* Cd3Zn2O5 [No. 166], +1% strain applied along the [0001] axis: DFT (r2SCAN) energy relative to the unstrained cell 0.664 meV/atom, uniaxial stress, positive in tension 1.848 GPa
* NaMnNiF6 [No. 15]: PBE+U largest spin moment on one atom 3.880 μB
* TiO2 [No. 227], -1.6% strain applied along the [001] axis: Buckingham (force field) energy relative to the unstrained cell 0.301 meV/atom, uniaxial stress, positive in tension -0.230 GPa
* Ba2SrTi3O9 [No. 38], -1.5% strain applied along the [100] axis: MACE-MPA-0 (machine-learned potential) volume 13.1 Å³/atom
* PdIrGe [P63/mmc], at 4 GPa: DFT (PBEsol) lattice constant a 4.208 Å, lattice constant c 5.507 Å, density 14.60 g/cm³, mean distance to the nearest neighbour 2.537 Å, shortest distance from Pd to its first shell of neighbours 2.429 Å, longest distance from Pd to its first shell of neighbours 2.429 Å
* TaSi3C2Ge2 [P3m1]: DFT (PBEsol) lowest optical phonon at the zone centre (negative if imaginary) -30.77 cm⁻¹
* GaN [P-6m2]: GW (G0W0 from PBE) theoretical smallest direct gap 2.734 eV; vs experimental value: GaN (2H, P63mc): band gap 3.4 eV
* CrFePtAu [No. 25]: SevenNet-0 (machine-learned potential) volume 14.6 Å³/atom